Simulation summary

Calculations on Sr₂Pd₁₂Ga₇ [#174] with r2SCAN meta-GGA yield a Pd–Ga nearest-neighbor distance of 2.45 angstrom, a Sr–Pd nearest-neighbor distance of 3.21 angstrom and a Sr–Ga nearest-neighbor distance of 3.29 angstrom.

With r2SCAN+rVV10, we obtain for RbCdPuTe3 [Cmcm] an avg. Bader charge (Rb) of 0.81 e, an avg. Bader charge (Cd) of 0.46 e, an avg. Bader charge (Pu) of 1.60 e and an avg. Bader charge (Te) of -0.95 e.

With r2SCAN+rVV10, we obtain for the 237Np Mössbauer spectrum of Tl2AgNp3S8 [Cm] a ⟨δ⟩ relative to NpAl₂ of -5 mm/s.

With r2SCAN meta-GGA, we obtain for MgTaIr₂ [#139] a bulk modulus B0 of 241 GPa.

With r2SCAN meta-GGA, we obtain for Ca2AgAu [Pmc21] a plasma frequency of 4.16 eV, a √⟨v_F²⟩ of 5.91 ×10⁵ m/s, an interconnect figure of merit ρλ of 17.9 ×10⁻¹⁶ Ω m², a lowest Drude plasma frequency of 3.50 eV, a maximum plasma energy ħω_p of 4.57 eV and a ρλ product along the best axis of 14.8 ×10⁻¹⁶ Ω m².

Calculations on TlCeP₂S₇ [#14] with HSE06 hybrid DFT yield a calculated Eg^dir of 3.34 eV.

Calculations on Pt₅GeSb [#123] with r2SCAN meta-GGA yield a σ_abs/V for a small spherical nanoparticle in water at λ = 400–700 nm of 11 μm²/μm³ and a σ_abs/V for a small spherical nanoparticle in water at λ = 700–1350 nm of 3.5 μm²/μm³.

With r2SCAN meta-GGA, we obtain for Cr₃Mn₂Ga₂ [#166] a number of electrons in occupied 4p states per Ga atom of 2.8 and a centroid of the occupied Ga 4p PDOS (EF = 0) of -3.51 eV.